DFT results

Formula	Symmetry	Functional	Reflectance dip wavelength [nm]	R_min at the reflectivity dip [%]
Ta3TiSc3N8	R-3m	r2SCAN	540	17
ordered Mg4.5Zn0.5Ga	P4/mmm	r2SCAN	500	79
AlAgCu	P21/m	r2SCAN	530	47
Zn2Pd2Sc	C2/m	r2SCAN	410	39
Au2Pd2Ti	P21/m	r2SCAN	630	54
PtCo3N	Pm-3m	r2SCAN	390	42
RuSc6Te2	P-62m	r2SCAN	530	38
Y2Zn3Ge	Fmmm	r2SCAN	510	41
PtMg2LaGe	I4mm	r2SCAN	510	50
Y5InSn2	I4/mcm	r2SCAN	390	36
Ca3Te2	R-3m	r2SCAN+rVV10	490	15
Ru3Sc3GeAs2	P-62m	r2SCAN	560	45